Simulation summary

With r2SCAN, we obtain for the radium hafnium sulfide RaHfS3 (I4/mcm) a volume of 25.3 Å3/atom.
Calculations on spinel MgO4Rh2 with HSE06 yield a calculated smallest direct gap of 3.10 eV.
With r2SCAN with independent particles and HSE06's gap, where absorption reaches 1 per μm, we obtain for BrSY (Pmmn) (remark: 0.33 eV above the gap) a photon energy at which the absorption coefficient reaches 1 μm⁻¹ of 4.25 eV.
Calculations on the tantalum telluride Ta3Te4 (P63/m) with r2SCAN+rVV10 yield a volumetric mass density of 9.73 g/cm³, a ΔE vs. competing phases of 53 meV atom⁻¹, a cohesive energy Ec of 5.35 eV atom⁻¹ and a density of states at the Fermi level of 0.41 per eV per atom.
With HSE06, we obtain for AlBO4Zn (I-4) a magnetization M of 0.00 Bohr magnetons per atom.
With r2SCAN+rVV10, we obtain for the indium lead telluride In10Pb3Te3 (I4/mmm) a magnetization M of 0.00 Bohr magnetons per atom.
Calculations on Cl2Ge2Se (P-3m1) with r2SCAN+D4 yield an electron density-of-states effective mass of 0.60 m₀, a minimum CB to CB+1 separation ΔE_min around the CBM of 0.67 eV, a m*e along the lightest axis of 0.23 m₀, a largest principal value of the conduction-band effective mass tensor of 7.35 m₀, a splitting between the lowest and next conduction bands at the conduction band minimum of 0.82 eV and a hole density-of-states effective mass of 0.77 m₀.
Calculations on La4N2O2Se (R3m) with r2SCAN yield a magnetization M of 0.00 Bohr magnetons per atom.